V2MnRu3 [P4/mmm], (101) surface, 8.5 Å film; r2SCAN (remark: not the ground state); net moment 0.94 μB/atom
PdYMg [P-62m]; r2SCAN; lattice constant a 7.435 Å; lattice constant c 4.069 Å; density 5.616 g/cm³; mean distance to the nearest neighbour 2.858 Å; shortest distance between two atoms 2.723 Å